When the band of the C-C stretch of CH2 bonded to C and Si (mixed with the C-C stretch of CH3 bonded to C; one mode per cell) at the reacting site after the step O-H* + Si(nPr)(OMe)3 → O-Si(nPr)(OMe)2* + MeOH on Q³ α-cristobalite SiO2(101) surface (4.9 SiOH nm⁻²) (cell covering 1.6 square nanometres) is calculated with PBEsol (remark: such values missed their lab check in r2SCAN+rVV10; the product may have lower forms), the harmonic wavenumber is 881 cm-1.

We ran HSE06 ΔSCF on r²SCAN+rVV10 geometries on an F atom (bonded to Cl, and to Hf of the surface; F-Cl 1.93 Å, F-surface Hf 2.20 Å) of intact adsorbed ClF3 on clean m-HfO2(-111) (adsorbed at a surface density of 0.76 × 10¹⁴ per cm²) (remark: its lab check passed, but had no case like this; at best metastable, as a reacted form is lower; less sure, as electrons probably drifted into a level that the hole pulls down) and found that its core-level F 1s binding energy (from the vacuum level of the adsorbate-free surface, calibrated to one measured line) is 689.94 eV.